First-principles data

InAl₂AsSb₂ (space group P1, no. 1), neutral vacancy on the Sb sublattice (next to 1 Al and 3 In), supercell size: 48 atoms by r2SCAN → average outward relaxation of the first-neighbor shell around the defect -0.375 Å, largest atomic shift in the host crystal 0.788 Å
MgZnO2 (space group P63mc), neutral Zn vacancy, 32-atom cell by MS1 → net spin magnetic moment per cell 2 μ_B, largest atomic spin magnetic moment 0.467 μ_B
FeCo₂Pt₅Ni₂ (space group P2/m, no. 10) by PET-OMat-S (machine-learned potential) → G_Hill 101.3 GPa, Young's modulus (Voigt–Reuss–Hill average) 255.7 GPa, Poisson's ratio (Hill) 0.262, polycrystalline longitudinal sound velocity 4.458 km s⁻¹, speed of sound (shear waves, polycrystal) 2.532 km s⁻¹, Debye temperature from elastic constants 353.6 K
NbFeNiGa(100) (space group I-4m2, no. 119), film thickness 3.8 Å by HSE06 → electron work function 4.0 eV
MgCdS2 (space group P3m1), neutral Mg-on-Cd antisite (site 1 of 2), 32-atom cell, from the pure elements by r2SCAN+D4 (remark: doubtful: it includes the strain energy of another functional's geometry) → defect formation enthalpy ΔHf -1.8 eV
AuRhGeSe₄ (space group Imma, no. 74) by HSE06 → E_f -0.4 eV atom⁻¹
A15 Mo3Pt (space group Pm-3n) by optB86b-vdW → DOS near EF (about ±0.4 eV) 1.015 states/eV per atom
MgHfCu₄ (space group F-43m, no. 216), Co atom occupying a Cu lattice site, sublattice concentration 1/16 by MS-B86bl → DOS near EF (about ±0.4 eV) 0.480 states/eV per atom
CoGaSn (space group Ima2, no. 46) by r2SCAN → E_f 0.0 eV atom⁻¹
RhCo₂Ni (space group P4mm, no. 99), neutral antisite Rh on the Co sublattice (next to 8 Co and 4 Ni), 32-atom supercell, referenced to the pure elements by SevenNet-0 (machine-learned potential) → defect formation enthalpy ΔHf 0.3 eV
Mn₂GeBr₆ (space group C2/m, no. 12), two-dimensional structure, 2L by PBEsol+DMFT → max. long-lived d moment (PM state) 4.870 μ_B, max. instantaneous d moment 4.883 μ_B
LiCNS (space group Pnma), (010) surface, 7.3 Å film by vdW-DF3-opt2 (remark: doubtful: the cells may differ in a second way, such as a distortion that only some of them made, so their differences needn't come from the stated change) → electron affinity (EA) 2.3 eV
Sc2ZnGa (space group P4/mmm), Al substituting for Ga, 1 in 8 by HSE06 (remark: doubtful: it includes the strain energy of another functional's geometry) → substitutional energy 0.3 eV
aluminum orthoniobate(110) (space group I4₁md, no. 109), film thickness 9.1 Å by HSE06 → calculated minimum vertical band gap 4.219 eV
Cd₃InAlO₆ (space group R3m, no. 160), neutral vacancy on the Cd sublattice (site 3 of 3), supercell size: 33 atoms by PBE0-1/3 (remark: doubtful) → calculated largest spacing between adjacent energy levels near the Fermi level 1.229 eV
BaLaTe₂ (space group R-3m, no. 166) by HSE06 → calculated energy gap 0.0 eV
Be₂Cd₂SnPb₃As₈ (space group C2, no. 5) by HSE06 (remark: doubtful: it includes the strain energy of another functional's geometry) → ΔE_mix vs. I-4 BeCdSn₂As₄ and I-4 BeCdPb₂As₄ -1.732 meV/atom
dialuminum trisulfide (space group Cm, no. 8) by PBEsol (remark: doubtful: it relaxed to a cell whose proportions differ from the given one's by over 8%) → me* 0.40 m0
Mg₂TaPd₉ (space group P4/mmm, no. 123), In atom occupying a Mg lattice site, sublattice concentration 1/8 by SCAN+rVV10 (remark: doubtful: it includes the strain energy of another functional's geometry) → substitutional energy 0.0 eV
InAl2P2Sb (space group P3m1), (11-20) surface, 8.1 Å film by SevenNet-0 (machine-learned potential) → surface formation energy 0.4 J/m²
Sc2Te3 (space group R-3), (11-20) surface, 7.0 Å film by EV93 → calculated energy gap 1.1 eV
Ga₆P₂AsSb₃ (space group P1, no. 1), neutral antisite As on the Ga sublattice (site 5 of 6), supercell size: 24 atoms by HSE06 → calculated largest spacing between adjacent energy levels near the Fermi level 0.408 eV, calculated HOMO-LUMO gap 0.408 eV
CsCoC₄O₄ (space group I-4, no. 82), neutral vacancy on the Co sublattice, supercell size: 40 atoms by HSE06 → calculated largest spacing between adjacent energy levels near the Fermi level 3.287 eV, calculated HOMO-LUMO gap 1.148 eV, net spin magnetic moment per cell 1 μ_B, largest atomic spin magnetic moment 0.040 μ_B
TiRhAs, thin film exposing the (110) face, ~8 Å thick, indexed on the ordered crystal's axes by HSE06 → electron affinity (EA) 3.8 eV